Computed values

Task: estimate the r2SCAN result for a hydrogen–strontium defect pair (H(i)–Sr(Hf)) in monoclinic HfO2 (charge -1, C1 symmetry, local vibrational mode: the highest of 2, mainly a stretch of O-H).
Answer: fractional contribution of the defect's hydrogen atom to the kinetic energy of the mode 0.94 and normalized kinetic energy distribution (KED) weight in the mode for a neighboring O atom 0.97 Å away from the defect's H 0.06

Task: estimate the r2SCAN result for a carbon atom occupying a silicon lattice site (C(Si)) in alpha-quartz SiO2 (charge 0, C2 symmetry, local vibrational mode: the 6th highest of 6, in a phonon gap) (remark: may lie within the host's longitudinal optical band).
Answer: mode kinetic energy fraction on O at 1.38 Å from the defect C atom (lower value of 2 such neighbors) 0.08, fraction of the mode's kinetic energy on a nearby Si atom (3rd largest contribution among 4 such atoms) 0.05 and fraction of the mode's kinetic energy on a nearby Si atom (4th largest contribution among 4 such atoms) 0.05

Q: What does r2SCAN give for an oxygen–hafnium defect pair (O(i)–Hf(Zr)) in monoclinic ZrO2 (charge +2, C1 symmetry, local vibrational mode: the only one) (remark: may lie within the host's longitudinal optical band)?
A: The fractional contribution of the defect's oxygen atom to the kinetic energy of the mode is 0.50, the mode kinetic energy fraction on O at 1.46 Å from the defect's O is 0.30 and the mode kinetic energy fraction on O at 1.50 Å from the defect's O is 0.16.

Task: estimate the r2SCAN result for an oxygen–carbon defect pair (O(i)–C(N)) in beta-Si3N4 (charge +2, C1 symmetry, local vibrational mode: the 2nd highest of 2, in a phonon gap) (remark: may lie within the host's longitudinal optical band).
Answer: normalized kinetic energy distribution (KED) weight in the mode for a neighboring N atom 1.47 Å away from the defect's C 0.51, fractional contribution of the defect's oxygen atom to the kinetic energy of the mode 0.16, fractional contribution of the defect's carbon atom to the kinetic energy of the mode 0.03 and mode KE fraction on one Si (1.79 Å from defect O) 0.03

Task: estimate the r2SCAN result for a nitrogen–germanium defect pair (N(i)–Ge(Ga)) in GaN (charge 0, Cs symmetry, local vibrational mode: the 5th highest of 5, in a phonon gap).
Answer: fractional contribution of the defect's nitrogen atom to the kinetic energy of the mode 0.30, kinetic energy fraction of the mode localized on the larger contributor of the 2 Ga neighbors at 1.85 Å from the defect N 0.14, lower of the kinetic energy distribution (KED) fractions for the 2 gallium atoms 1.85 Å from the defect's nitrogen 0.14, fraction of the mode's kinetic energy on a nearby Ge atom 0.14, fraction of the mode's kinetic energy on a nearby Ga atom 0.04 and angle between the c axis and the displacement of the defect N atom 31 deg

Q: What does r2SCAN give for a fluorine–carbon defect pair (F(C)–C(Si)) in 4H-SiC [P6_3mc, #186] (4H polytype, charge +3, Cs symmetry, local vibrational mode: the 2nd highest of 2) (remark: may lie within the host's longitudinal optical band)?
A: The fractional contribution of the defect's carbon atom to the kinetic energy of the mode is 0.50, the modal kinetic energy fraction (one C at 1.53 Å from the defect C) is 0.13, the E_kin(atom)/E_kin(mode) for C at 1.52 Å from the defect's C (higher ratio of 2 such atoms) is 0.10, the fraction of the mode's kinetic energy on a C atom 1.52 Å from the defect C (smaller fraction of 2 such atoms) is 0.09 and the angle between the c axis and the displacement of the defect C atom is 19 deg.

Q: What does r2SCAN give for a nitrogen–hydrogen defect pair (N(i)–H(i)) in Si (charge 0, C1 symmetry, local vibrational mode: the 3rd highest of 4) (remark: the structure may be metastable in r2SCAN)?
A: The fractional contribution of the defect's nitrogen atom to the kinetic energy of the mode is 0.70, the fractional contribution of the defect's hydrogen atom to the kinetic energy of the mode is 0.10, the mode KE fraction on one Si (1.70 Å from defect N) is 0.10, the mode KE fraction on one Si (1.71 Å from defect N) is 0.09 and the angle of the mode eigenvector to a ⟨111⟩ axis at the defect's nitrogen atom is 1 deg.

Task: estimate the r2SCAN result for As on C's site next to interstitial C in C [Fd-3m] (charge 0, Cs symmetry, local vibrational mode: the 4th highest of 4 found about its light atoms) (remark: the defect's name may not fit its relaxed structure; the defect has a further local mode, which wasn't calculated).
Answer: fraction of the mode's kinetic energy on a nearby C atom (4th largest contribution among 4 such atoms) 0.02

Task: estimate the r2SCAN result for a hydrogen–sodium defect pair (H(i)–Na(Zn)) in ZnO (charge 0, Cs symmetry, local vibrational mode: the 4th highest of 4, mostly of atoms other than the defect's H, in a phonon gap).
Answer: normalized kinetic energy distribution (KED) weight in the mode for a neighboring O atom 0.97 Å away from the defect's H 0.63, fraction of the mode's kinetic energy on a nearby Na atom 0.18 and fractional contribution of the defect's hydrogen atom to the kinetic energy of the mode 0.04

Q: What does r2SCAN give for a copper–carbon defect pair (Cu(i)–C(O)) in α-Al2O3 [R-3c, #167] (charge -1, C1 symmetry, local vibrational mode: the highest of 2)?
A: The fractional contribution of the defect's carbon atom to the kinetic energy of the mode is 0.82, the normalized kinetic energy distribution (KED) weight in the mode for a neighboring Al atom 1.86 Å away from the defect's C is 0.06, the normalized kinetic energy distribution (KED) weight in the mode for a neighboring Al atom 1.89 Å away from the defect's C is 0.04 and the angle between the c axis and the displacement of the defect C atom is 45 deg.

Q: What does r2SCAN give for C on O's site next to N on O's site in bixbyite In2O3 [Ia-3] (charge +3, C1 symmetry, local vibrational mode: the 2nd highest of 7)?
A: The fractional contribution of the defect's carbon atom to the kinetic energy of the mode is 0.69, the normalized kinetic energy distribution (KED) weight in the mode for a neighboring O atom 1.32 Å away from the defect's C is 0.20, the normalized kinetic energy distribution (KED) weight in the mode for a neighboring O atom 1.35 Å away from the defect's C is 0.05, the fractional contribution of the defect's nitrogen atom to the kinetic energy of the mode is 0.05 and the angle of the mode eigenvector to a ⟨110⟩ axis at the defect's carbon atom is 4 deg.

Task: estimate the r2SCAN result for N on S's site next to interstitial H in 2H-MoS2 [P63/mmc] (2H polytype, at the measured lattice, charge 0, C3v symmetry, local vibrational mode: the 4th highest of 5, 2-fold degenerate).
Answer: fractional contribution of the defect's nitrogen atom to the kinetic energy of the mode 0.78, fractional contribution of the defect's hydrogen atom to the kinetic energy of the mode 0.10, maximum kinetic energy distribution (KED) fraction among the 3 molybdenum atoms 2.09 Å from the defect's nitrogen 0.04, fraction of the mode's kinetic energy on a Mo atom 2.09 Å from the defect's N atom (2nd largest fraction among 3 such atoms) 0.04 and kinetic energy fraction of the mode localised on the 3rd largest contributor of the 3 Mo neighbours at 2.09 Å from the defect N 0.04

Q: What does r2SCAN give for a silicon–nitrogen defect pair (Si(Ga)–N(O)) in InGaZnO4 [P2/m, #10] (Ga and Zn ordered in rows, charge +2, C1 symmetry, local vibrational mode: the highest of 3, shared by the defect's N and Si)?
A: The fractional contribution of the defect's nitrogen atom to the kinetic energy of the mode is 0.40, the fractional contribution of the defect's silicon atom to the kinetic energy of the mode is 0.39, the normalized kinetic energy distribution (KED) weight in the mode for a neighboring O atom 1.65 Å away from the defect's Si is 0.15 and the normalized kinetic energy distribution (KED) weight in the mode for a neighboring O atom 1.59 Å away from the defect's N is 0.03.

Task: estimate the r2SCAN result for a hydrogen–nitrogen defect pair (H(i)–N(Se)) in ZnSe (charge 0, C3v symmetry, local vibrational mode: the 3rd highest of 4, 2-fold degenerate).
Answer: fractional contribution of the defect's nitrogen atom to the kinetic energy of the mode 0.81, fractional contribution of the defect's hydrogen atom to the kinetic energy of the mode 0.09, maximum kinetic energy distribution (KED) fraction among the 3 zinc atoms 1.99 Å from the defect's nitrogen 0.03, fraction of the mode's kinetic energy on a Zn atom 1.99 Å from the defect's N atom (2nd largest fraction among 3 such atoms) 0.03 and kinetic energy fraction of the mode localised on the 3rd largest contributor of the 3 Zn neighbours at 1.99 Å from the defect N 0.03

Task: estimate the r2SCAN result for a hydrogen–vacancy defect pair (H(i)–v(Al)) in AlN (charge -2, Cs symmetry, local vibrational mode: the 3rd highest of 3, a bend or wag of H across its bond to N).
Answer: fractional contribution of the defect's hydrogen atom to the kinetic energy of the mode 0.80, normalized kinetic energy distribution (KED) weight in the mode for a neighboring N atom 1.03 Å away from the defect's H 0.12 and angle between the c axis and the displacement of the defect H atom 87 deg

Task: estimate the r2SCAN result for carbon at an interstitial site (C(i)) in β-Ga2O3 (charge +4, Cs symmetry, local vibrational mode: the 4th highest of 4 found about its light atoms) (remark: further local modes may be missing; may lie within the host's longitudinal optical band).
Answer: fractional contribution of the defect's carbon atom to the kinetic energy of the mode 0.71, mode kinetic energy fraction on O at 1.29 Å from the defect C atom (higher value of 2 such neighbors) 0.08, normalized kinetic energy distribution (KED) weight in the mode for a neighboring O atom 1.30 Å away from the defect's C 0.08 and mode kinetic energy fraction on O at 1.29 Å from the defect C atom (lower value of 2 such neighbors) 0.06